An In atom (neighbours O at 2.05, 2.07, 2.09 and 2.10 Å; nearest metal Ga at 3.17 Å; 4.37 Å from the defect) at an O vacancy (charge +1; the missing O was bonded to 1 In and 2 Ga; nearest metals In at 1.7 Å, Ga at 1.8 Å, Ga at 2.3 Å, Ga at 3.2 Å and Ga at 3.6 Å) in amorphous InGaZnO4 of low density (4.75 g/cm³) was studied in LAK on r²SCAN geometries (remark: a learned potential made the glass; this form is never the stable one in HSE06), where its integrated s spin density within the atom's PAW sphere equals 0.002 electrons, its α minus β p-electron population in the atom's PAW sphere equals 0.001 electrons and its atomic d spin population ρ_d within the PAW radius equals 0.000 electrons.